Calculations on acetic acid adsorbed on Ge(110), with one H on each top Ge atom (non-dissociative adsorption, θ = 0.74 nm⁻²) with r2SCAN+rVV10 (remark: not checked against measurements) yield an adsorption energy, negative when adsorption is favourable of -0.27 eV.

Calculations on the band of the rock of CH3 bonded to Si (mixed with the antisymmetric Si-C stretch of CH3 bonded to Si; the 2nd highest in wavenumber of 3 such; 2 modes per cell) at the reacting site after the step SiMe3(NMe2) → SiMe3* + NMe2* on W(110)-(2×1)-O with O in threefold hollows at half-monolayer coverage (lateral cell size 1.1 nm²) with rev-vdW-DF2 (remark: such values missed their lab check in r2SCAN+rVV10; the product may have lower forms) yield a harmonic vibrational frequency (intensity-weighted average) of 743 cm-1.

Calculations on the band of the O-H stretch of hydrogen-bonded OH bonded to Si (one mode per cell) at the reacting site after the step In-O-H* + HfCl4 → In-O-HfCl3* + HCl (earlier: InMe3 binds at O-H and loses Me as CH4, then H2O replaces the grafted group's Me with OH, releasing CH4 (twice)) on OH-terminated α-cristobalite SiO2(101) with 4.9 single Si-OH groups per nm² (lateral cell size 1.6 nm²) with r2SCAN+rVV10 (remark: such values missed their lab check in r2SCAN+rVV10; the product may have lower forms; rough for a hydrogen-bonded group) yield an anharmonicity-corrected wavenumber (Morse model) of 2965 cm-1.

Calculations on hydrogen in an interstitial position (H_i) in cubic AsB (space group F-43m) (charge +1, Cs symmetry, local vibrational mode: the highest of 3, an asymmetric B-H-As stretch) with HSE06 at r2SCAN's lattice (remark: rough, as the stretch pulls hard on its neighbours) yield a vibrational wavenumber in the harmonic approximation using a cell with 64 sites and a single k point of 2248 cm-1.